formula, space group, system, method, result
triclinic Al5InAs3P3, No. 1, -, GGA-PBEsol, volume 22.4 Å³/atom
trigonal MnSiSb2, No. 156, "(11-20)-oriented surface, film thickness 8.1 Å", GGA-PBEsol, mean distance to the nearest neighbour 2.540 Å; distance between the film's outermost nuclei 6.201 Å; shortest distance between two atoms 2.402 Å